UNpSbN2 (I4mm); DFT-r2SCAN; electrons per atom (filled shells, N 2p) 3.6; band centre from the Fermi level (filled shells, N 2p) -3.88 eV
TbNiBC (P4/nmm, no. 129); DFT-r2SCAN; electrons per atom (filled shells, Tb 5d) 1.9; electrons per atom (filled shells, Ni 3d) 8.8; band centre from the Fermi level (filled shells, Ni 3d) -2.32 eV; electrons per atom (filled shells, B 2p) 2.6; electrons per atom (filled shells, C 2p) 3.3; band centre from the Fermi level (filled shells, C 2p) -2.83 eV
RbLaTe2O8 (C2/c, no. 15); DFT-r2SCAN; electrons per atom (filled shells, Rb 4p) 6.0; band centre from the valence band top (filled shells, Rb 4p) -8.15 eV; electrons per atom (filled shells, La 5d) 1.1; band centre from the valence band top (filled shells, La 5d) -2.65 eV; electrons per atom (filled shells, La 4f) 0.2; band centre from the valence band top (filled shells, La 4f) -1.60 eV
La2YMgC (P4/mmm); DFT-r2SCAN; electrons per atom (filled shells, La 5d) 2.3; band centre from the Fermi level (filled shells, La 5d) -1.25 eV; electrons per atom (filled shells, La 4f) 0.1; band centre from the Fermi level (filled shells, La 4f) -1.04 eV; electrons per atom (filled shells, Y 4d) 1.9; electrons per atom (filled shells, C 2p) 3.3
C11H16N4O2S (P-1, no. 2); r2SCAN+rVV10; electrons per atom (filled shells, N 2p) 3.4; band centre from the valence band top (filled shells, N 2p) -4.87 eV; electrons per atom (filled shells, S 3p) 3.8; band centre from the valence band top (filled shells, S 3p) -3.12 eV
TlTa(PO4)2 (P-3m1); DFT-r2SCAN; electrons per atom (filled shells, P 3p) 1.0; band centre from the valence band top (filled shells, P 3p) -5.24 eV; electrons per atom (filled shells, O 2p) 5.0; band centre from the valence band top (filled shells, O 2p) -3.03 eV
MnInAlTe4 (I-4, no. 82); r2SCAN+rVV10; electrons per atom (filled shells, Mn 3d) 5.4; band centre from the valence band top (filled shells, Mn 3d) -3.00 eV; electrons per atom (filled shells, In 5s) 1.1; band centre from the valence band top (filled shells, In 5s) -5.87 eV; electrons per atom (filled shells, In 5p) 1.7; electrons per atom (filled shells, Al 3p) 1.8
V6Mo5Sb (Immm, no. 71); DFT-r2SCAN; electrons per atom (filled shells, Sb 5p) 3.6; band centre from the Fermi level (filled shells, Sb 5p) -4.82 eV
CsGeSbTe3 (P21/m, no. 11); r2SCAN+rVV10; electrons per atom (filled shells, Cs 5p) 6.0; band centre from the valence band top (filled shells, Cs 5p) -9.17 eV; electrons per atom (filled shells, Ge 4s) 1.7; band centre from the valence band top (filled shells, Ge 4s) -7.58 eV; electrons per atom (filled shells, Ge 4p) 2.3; electrons per atom (filled shells, Sb 5s) 2.0
K2PdTeSe (Imm2, no. 44); r2SCAN+rVV10; electrons per atom (filled shells, K 3p) 6.0; band centre from the valence band top (filled shells, K 3p) -13.97 eV; electrons per atom (filled shells, Pd 4d) 9.2; band centre from the valence band top (filled shells, Pd 4d) -2.25 eV; electrons per atom (filled shells, Te 5s) 1.8; band centre from the valence band top (filled shells, Te 5s) -10.56 eV
Ra2InSbO6 (Fm-3m, no. 225); DFT-r2SCAN; electrons per atom (filled shells, In 5s) 0.5; band centre from the valence band top (filled shells, In 5s) -5.61 eV; electrons per atom (filled shells, In 5p) 0.8; band centre from the valence band top (filled shells, In 5p) -3.87 eV; electrons per atom (filled shells, Sb 5s) 0.7; band centre from the valence band top (filled shells, Sb 5s) -7.65 eV
BaPd2Zn2 (I4/mmm, no. 139); DFT-r2SCAN; electrons per atom (filled shells, Ba 5p) 6.0; band centre from the Fermi level (filled shells, Ba 5p) -13.70 eV; electrons per atom (filled shells, Pd 4d) 9.6; band centre from the Fermi level (filled shells, Pd 4d) -2.98 eV; electrons per atom (filled shells, Zn 3d) 10; band centre from the Fermi level (filled shells, Zn 3d) -7.35 eV
Bi2O(SeO4)2 (P-1); DFT-r2SCAN; electrons per atom (filled shells, O 2p) 4.9; band centre from the valence band top (filled shells, O 2p) -2.44 eV
W2CuP3 (C2/m, no. 12); DFT-r2SCAN; electrons per atom (filled shells, W 5d) 5.2; band centre from the Fermi level (filled shells, W 5d) -3.60 eV; electrons per atom (filled shells, Cu 3d) 9.6; band centre from the Fermi level (filled shells, Cu 3d) -4.17 eV; electrons per atom (filled shells, P 3p) 3.6; band centre from the Fermi level (filled shells, P 3p) -4.86 eV
SrPd2Ag4 (I4/mmm, no. 139); DFT-r2SCAN; electrons per atom (filled shells, Pd 4d) 9.5; band centre from the Fermi level (filled shells, Pd 4d) -2.17 eV; electrons per atom (filled shells, Ag 4d) 9.9; band centre from the Fermi level (filled shells, Ag 4d) -4.80 eV
Mg4Pd3Ga (P4/mmm, no. 123); DFT-r2SCAN; electrons per atom (filled shells, Pd 4d) 9.7; band centre from the Fermi level (filled shells, Pd 4d) -3.25 eV; electrons per atom (filled shells, Ga 4s) 1.6; band centre from the Fermi level (filled shells, Ga 4s) -6.03 eV; electrons per atom (filled shells, Ga 4p) 2.8; band centre from the Fermi level (filled shells, Ga 4p) -3.02 eV